Simulation summary

| compound | space group | method | Slack-model lattice thermal conductivity κL at 300 K [W/m-K] |
|---|---|---|---|
| La3CuSnSe7 | P63, #173 | Slack's formula on r²SCAN's elastic constants | 1.3 |
| popovite (Cu5O2(AsO4)2) | - | Slack's formula on r²SCAN's elastic constants | 2.7 |